Simulation summary

SiF* → F* + Si* on the Si-terminated (10-12) surface of NbSi2 was studied in harmonic transition-state theory on r2SCAN+rVV10//rev-vdW-DF2 (remark: the same calculation in rev-vdW-DF2 missed its lab check on barriers; the surface itself rearranges), where its log10 of the forward rate constant in s⁻¹ (200 °C) equals -1.0, its log10 of the forward rate constant in s⁻¹ (300 °C) equals 1.4, its log10 of the forward rate constant in s⁻¹ (400 °C) equals 3.1 and its log10 of the backward rate constant in s⁻¹ (300 °C, per site at unit coverages) equals 4.2. the reaction Ti(N(CH3)2)2CpN* → Ti(N(CH3)2)CpN* + N(CH3)2* on N/Ti-terminated TiN(100) was studied in harmonic transition-state theory on rev-vdW-DF2 (remark: this method missed its lab check on barriers; the saddle has no imaginary mode on a rigid slab; the barrier may be too low, as DFT didn't follow the whole path), where its log10 of the forward rate constant in s⁻¹ (200 °C) equals 7.4, its log10 of the forward rate constant in s⁻¹ (300 °C) equals 8.3, its log10 of the forward rate constant in s⁻¹ (400 °C) equals 8.9 and its log10 of the backward rate constant in s⁻¹ (300 °C, per site at unit coverages) equals 2.2. the reaction Rh(CH3CH(CH2)CH3)Cl2* → Rh(CH3C(CH2)CH3)Cl2* + H* on Al/Rh-terminated RhAl(110) was studied in harmonic transition-state theory on rev-vdW-DF2 (remark: this method missed its lab check on barriers; the saddle is mainly another motion than the bond's breaking; further bonds break past the saddle), where its log10 of the forward rate constant in s⁻¹ (200 °C) equals 10.5, its log10 of the forward rate constant in s⁻¹ (300 °C) equals 10.9, its log10 of the forward rate constant in s⁻¹ (400 °C) equals 11.2 and its log10 of the backward rate constant in s⁻¹ (300 °C, per site at unit coverages) equals 6.1. Si2Cl6(ad) → SiCl2SiCl3(ad) + Cl(ad) on Ni/Si-terminated NiSi(111) precovered with 2.6 × 10¹⁴ Si atoms/cm² (1.16 nm² cell) was studied in harmonic transition-state theory on rev-vdW-DF2 (remark: this method missed its lab check on clean surfaces' barriers), where its log10 of the forward rate constant in s⁻¹ (200 °C) equals 8.0, its log10 of the forward rate constant in s⁻¹ (300 °C) equals 8.7, its log10 of the forward rate constant in s⁻¹ (400 °C) equals 9.2, its log10 of the backward rate constant in s⁻¹ (300 °C, per site at unit coverages) equals 0.4 and its log10 of the reaction probability per collision from the gas (300 °C) equals -4.0. WF5(ads) → WF4(ads) + F(ads) on the W(110) surface was studied in harmonic transition-state theory on RPBE//rev-vdW-DF2 (remark: the saddle is mainly another motion than the bond's breaking), where its log10 of the forward rate constant in s⁻¹ (200 °C) equals 8.5, its log10 of the forward rate constant in s⁻¹ (300 °C) equals 9.2, its log10 of the forward rate constant in s⁻¹ (400 °C) equals 9.6 and its log10 of the backward rate constant in s⁻¹ (300 °C, per site at unit coverages) equals 3.8. the reaction CH3CH(CH3)NC(CH3)NC(CH3)CH3* → CH3CH(CH3)NC(CH3)NC(CH2)CH3* + H* on Al/Ni-terminated NiAl(110) was studied in harmonic transition-state theory on rev-vdW-DF2 (remark: this method missed its lab check on barriers), where its log10 of the forward rate constant in s⁻¹ (200 °C) equals 6.3, its log10 of the forward rate constant in s⁻¹ (300 °C) equals 7.5, its log10 of the forward rate constant in s⁻¹ (400 °C) equals 8.3, its log10 of the backward rate constant in s⁻¹ (300 °C, per site at unit coverages) equals 5.0 and its log10 of the reaction probability per collision from the gas (300 °C) equals 0.0. the reaction HCOOH* → HCO* + OH* on Ru(0001) precovered with 1.3 PhEt per nm² (1.59 nm² cell, PhEt: ethylbenzene) was studied in harmonic transition-state theory on RPBE//rev-vdW-DF2, where its log10 of the forward rate constant in s⁻¹ (200 °C) equals 6.9, its log10 of the forward rate constant in s⁻¹ (300 °C) equals 7.8 and its log10 of the forward rate constant in s⁻¹ (400 °C) equals 8.5. the reaction Mo((CH3)3CN)2(N(CH3)2)2* → Mo((CH3)3CN)2(CH3NCH2)(N(CH3)2)* + H* on Mo(110) was studied in harmonic transition-state theory on optB88-vdW//rev-vdW-DF2 (remark: the same calculation in rev-vdW-DF2 missed its lab check on barriers), where its log10 of the forward rate constant in s⁻¹ (200 °C) equals 9.2, its log10 of the forward rate constant in s⁻¹ (300 °C) equals 9.8, its log10 of the forward rate constant in s⁻¹ (400 °C) equals 10.3, its log10 of the backward rate constant in s⁻¹ (300 °C, per site at unit coverages) equals 0.4 and its log10 of the reaction probability per collision from the gas (300 °C) equals 0.0. the reaction CHNH* → CNH* + H* on Si-terminated C54-TiSi2(111) was studied in harmonic transition-state theory on optB88-vdW//rev-vdW-DF2 (remark: the same calculation in rev-vdW-DF2 missed its lab check on barriers), where its log10 of the forward rate constant in s⁻¹ (200 °C) equals -0.6, its log10 of the forward rate constant in s⁻¹ (300 °C) equals 1.8 and its log10 of the forward rate constant in s⁻¹ (400 °C) equals 3.6. the reaction Co(tmeda)(C2H5)Cl* + H* → Co(tmeda)Cl* + C2H6* on Al/Co-terminated CoAl(110) (tmeda: tetramethylethylenediamine) was studied in harmonic transition-state theory on RPBE//rev-vdW-DF2 (remark: the program warned about an electronic state), where its log10 of the forward rate constant in s⁻¹ (200 °C, per site at unit coverages) equals 0.3, its log10 of the forward rate constant in s⁻¹ (300 °C, per site at unit coverages) equals 2.6, its log10 of the forward rate constant in s⁻¹ (400 °C, per site at unit coverages) equals 4.2 and its log10 of the backward rate constant in s⁻¹ (300 °C, per site at unit coverages) equals -11.3. the reaction SiCl3CH3* → SiCl2CH3* + Cl* on Ni(111) was studied in harmonic transition-state theory on rev-vdW-DF2 (remark: this method missed its lab check on barriers), where its log10 of the forward rate constant in s⁻¹ (200 °C) equals 7.9, its log10 of the forward rate constant in s⁻¹ (300 °C) equals 8.7, its log10 of the forward rate constant in s⁻¹ (400 °C) equals 9.2, its log10 of the backward rate constant in s⁻¹ (300 °C, per site at unit coverages) equals -3.5 and its log10 of the reaction probability per collision from the gas (300 °C) equals -3.5. dissociation of adsorbed SiCl2F2 into adsorbed SiClF2 and an adsorbed Cl atom on Si-terminated IrSi(011) (axes b < a < c) was studied in harmonic transition-state theory on RPBE//rev-vdW-DF2 (remark: the reactant is unbound in this method, so this means little), where its log10 of the forward rate constant in s⁻¹ (200 °C) equals 1.9, its log10 of the forward rate constant in s⁻¹ (300 °C) equals 3.7 and its log10 of the forward rate constant in s⁻¹ (400 °C) equals 4.9. Within harmonic transition-state theory on rev-vdW-DF2, H loss from cyclo[CH2CH2CH2CH2CH2]* to the surface, giving cyclo[CH2CH2CH2CH2CH]* + H*, on Rh(211) (remark: this method missed its lab check on barriers) is found to have a log10 of the forward rate constant in s⁻¹ (200 °C) of 10.0, a log10 of the forward rate constant in s⁻¹ (300 °C) of 10.4, a log10 of the forward rate constant in s⁻¹ (400 °C) of 10.6, a log10 of the backward rate constant in s⁻¹ (300 °C, per site at unit coverages) of 6.0 and a log10 of the reaction probability per collision from the gas (300 °C) of -0.2. Within harmonic transition-state theory on optB88-vdW//rev-vdW-DF2, the reaction Ir(EtCp)(cod)* → Ir(cyclo[C(CHCH3)CHCHCHCH])(cod)* + H* on Al/Ir-terminated IrAl(110) (cod: 1,5-cyclooctadiene) (remark: the same calculation in rev-vdW-DF2 missed its lab check on barriers) is found to have a log10 of the forward rate constant in s⁻¹ (200 °C) of 3.5, a log10 of the forward rate constant in s⁻¹ (300 °C) of 5.1, a log10 of the forward rate constant in s⁻¹ (400 °C) of 6.2, a log10 of the backward rate constant in s⁻¹ (300 °C, per site at unit coverages) of -5.5 and a log10 of the reaction probability per collision from the gas (300 °C) of -3.1. the formation of 2 carbon adatoms from surface-bound C2 on the cobalt/silicon-terminated (100) facet of CoSi was studied in harmonic transition-state theory on optB88-vdW//rev-vdW-DF2 (remark: the same calculation in rev-vdW-DF2 missed its lab check on barriers; the surface itself rearranges), where its log10 of the forward rate constant in s⁻¹ (200 °C) equals -9.0, its log10 of the forward rate constant in s⁻¹ (300 °C) equals -5.2, its log10 of the forward rate constant in s⁻¹ (400 °C) equals -2.5 and its log10 of the backward rate constant in s⁻¹ (300 °C, per site at unit coverages) equals 4.0. Within harmonic transition-state theory on rev-vdW-DF2, the reaction SiH3(a) → SiH2(a) + H(a) on RhSi(011) in the MnP structure with Si termination (axes b < a < c) (remark: this method missed its lab check on barriers) is found to have a log10 of the forward rate constant in s⁻¹ (200 °C) of 11.0, a log10 of the forward rate constant in s⁻¹ (300 °C) of 11.4, a log10 of the forward rate constant in s⁻¹ (400 °C) of 11.6 and a log10 of the backward rate constant in s⁻¹ (300 °C, per site at unit coverages) of 10.3.